Simulation summary

| compound | symmetry | case | theory | Poisson's ratio (Voigt–Reuss–Hill average) | vL (polycrystal) [km/s] | transverse sound velocity vt of the polycrystalline aggregate [km/s] | Debye characteristic temperature from elastic data [K] |
|---|---|---|---|---|---|---|---|
| cubic PdAl | P213 | - | DFT (r2SCAN) | 0.315 | 5.808 | 3.021 | 413.8 |
| cubic NiP2 | Pa-3 | lattice parameters set to PtP2 values | DFT-PBEsol | 0.106 | 6.183 | 4.106 | 537.6 |
| cubic CaTlO3 | Pm-3m | - | DFT-PBEsol | 0.342 | 5.117 | 2.507 | 343.1 |
| ScRu2 | Fd-3m | - | HISS | 0.396 | 5.708 | 2.372 | 318.0 |